Q: What does LDA give for GaNa3I4 [I4/mmm]?
A: The average electron effective mass is 0.30 m₀.

Task: estimate the r2SCAN result for Hg2PbSiP4 [I-4] (remark: doubtful: the gap is so narrow that the bands may be inverted).
Answer: average electron effective mass 0.02 m₀

Task: estimate the vdW-DF2 result for ordered In0.4Ga0.6P [Cm] (remark: doubtful: the gap is so narrow that the bands may be inverted).
Answer: average electron effective mass 0.02 m₀

Task: estimate the mTASK result for C2H8IN [C2/m] (at 3 GPa).
Answer: average electron effective mass 0.81 m₀

Task: estimate the PBEsol+D3(BJ) result for La2GeBr2 [P-3m1] (+1.12% shear strain between [1-100] and [11-20]) (remark: doubtful: the gap is so narrow that the bands may be inverted).
Answer: average electron effective mass 0.25 m₀

Q: What does PBEsol give for NiSeO3 [Pnma] ((001) plane strained biaxially by -4.5%) (remark: not the ground state; doubtful)?
A: The average electron effective mass is 3.67 m₀.

Task: estimate the PBEsol result for NaLi2IrH6 [P-3m1].
Answer: average electron effective mass 0.56 m₀

Task: estimate the r2SCAN result for VCa2O4 [Pbam] (ferromagnetic) (remark: doubtful).
Answer: average electron effective mass 4.51 m₀

Q: What does PBEsol give for Rb2SrSn2S4 [C2/m] (+1% biaxial strain in the (001) plane)?
A: The average electron effective mass is 0.40 m₀.

Task: estimate the PBEsol result for ZnCu2SiS2Te2 [C2].
Answer: average electron effective mass 0.13 m₀

Q: What does optB88-vdW give for InSbSSe2 [P3m1]?
A: The average electron effective mass is 0.17 m₀.

Task: estimate the r2SCAN result for pyrite-type SiN2 ((001) plane strained biaxially by +1.2%).
Answer: average electron effective mass 0.62 m₀